{"formula": "BaSrZrNbO6", "sg": "P3", "xc": "r2SCAN", "heat of formation [eV per atom]": -3.34}